DFT results

Within AM05, a neutral lanthanum monovacancy (V<sub>La</sub>) in Mg<sub>3</sub>La<sub>3</sub>AuIn<sub>2</sub> (P31m, trigonal) (27-atom supercell, elemental reference states) (remark: doubtful: it includes the strain energy of another functional's geometry) is found to have a formation energy of 3.23 eV.